First-principles data

According to HSE06, a vacant O site with NH introduced, near the interface of amorphous HfO2 on amorphous In2O3 (at a depth of 0.0 Å in amorphous HfO2 from interface 1) (remark: one site in one model; the glass itself may hold the carrier; the passivant doesn't stay bonded at the defect; the defect moves or rebonds away from this site; includes a wider rearrangement of the stack; its depth differs with its charge; this method missed its lab check) has a +6/+5 trap level above the valence band edge of amorphous In2O3 of 0.47 eV and a +5/+3 trap level above the valence band edge of amorphous In2O3 of 1.75 eV.